Simulation summary

| Crystal | Symmetry | Case | Theory | Remark | Result |
|---|---|---|---|---|---|
| rhombohedral ZnInGaO4 (indium gallium zinc oxide) | R3m, no. 160 | Zn-site vanadium, ordered cell, defect charge +3, defect density 1e20 cm⁻³, scattering by free carriers not included | HSE06 (partly with r2SCAN force constants) + T-matrix and Boltzmann transport | the same calculation in r2SCAN missed its lab check on dopants that give free carriers; the real, disordered material conducts heat much less well | mean phonon-defect scattering rate from the mass change alone (0.5 THz) 0.00023 ns⁻¹; mean phonon-defect scattering rate from the mass change alone (1 THz) 0.0039 ns⁻¹; mean phonon-defect scattering rate from the mass change alone (1.5 THz) 0.021 ns⁻¹; mean phonon-defect scattering rate from the mass change alone (2 THz) 0.080 ns⁻¹; mean phonon-defect scattering rate from the mass change alone (3 THz) 1.1 ns⁻¹; mean phonon-defect scattering rate from the mass change alone (4 THz) 4.3 ns⁻¹ |
| Na adatom on porous free-standing graphene lacking one six-atom ring, the 6 dangling-bond edge atoms each capped by one H | - | landing site, 72 atoms in the sheet supercell | r2SCAN+rVV10 | - | work function (on the atom's side) 2.69 eV |
| a-SiO2 with an OH site density of 4.1 sites/nm² | - | reaction O-H* + Hf(MeCp)2Me(OMe) → O-Hf(MeCp)2Me* + MeOH (Hf(MeCp)2Me(OMe) = methoxo(methyl)bis(methylcyclopentadienyl)hafnium), slab cell with a surface area of 1.45 nm² | ωB97M-V//r2SCAN+rVV10 | r2SCAN+rVV10 missed its lab check on barriers; one patch of a glass that a learned potential made; the reference surface relaxed to a lower form; the slab has a lower form | activation barrier (from the adsorbed state) 0.69 eV; transition-state energy (relative to the separated reactants) -0.92 eV |
| In-Ga-Zn oxide (amorphous, 2:2:1 metal atomic ratio) | - | Ga atom (bonded to 4 O; 3.22 Å from the defect) at interstitial H (charge +1; as a hydroxyl; nearest metals In at 2.6 Å, In at 2.8 Å, In at 2.9 Å, In at 3.0 Å and Ga at 3.1 Å) | r2SCAN | not checked against measurements; a learned potential made the glass; without the cell's charged background, about 0.2 eV higher per unit of positive charge; with the core hole its sign may differ | initial-state Ga 1s binding-energy shift (relative to its element's mean in the defect-free film) 0.01 eV; initial-state Ga 1s binding-energy shift (relative to the same atom without the defect) 0.16 eV |
| amorphous In-Ga-Zn oxide (In:Ga:Zn = 5:1:6) | - | O atom (bonded to 2 In, 1 Ga and 1 Zn; 3.03 Å from the defect) at an O vacancy holding two H (charge +2; as one H on metal and a hydroxyl; the missing O was bonded to 3 In; nearest metals In at 2.0 Å, In at 2.3 Å, In at 2.6 Å, In at 2.9 Å and In at 3.3 Å) | HSE06 on r2SCAN geometries | such values missed their lab check; a learned potential made the glass | quadrupole coupling C_Q of ¹⁷O -1.28 MHz |
| Pd on Ti's site in amorphous Ti42C17N41 | - | mean over sites | PBEsol on r2SCAN geometries | not checked against measurements; a learned potential made the glass; some hops end in hardly any well; some hops differ from the host atom's; sites were chosen for an easy hop of the host's atom | activation energy of the vacancy hop relative to Ti's own (barrier difference less binding) -0.82 eV |
| the reaction CH3CH2I* → CH2CH2I* + H* on Mo(110) | - | - | rev-vdW-DF2 | not checked against measurements | reaction energy (each species adsorbed separately) 0.33 eV |
| W(C2H5) adsorbed on the W(110) surface | - | - | r2SCAN+rVV10//rev-vdW-DF2 | the same calculation in rev-vdW-DF2 missed its lab check | formation energy (against W(s), CH4(g) and H2(g)) 2.01 eV |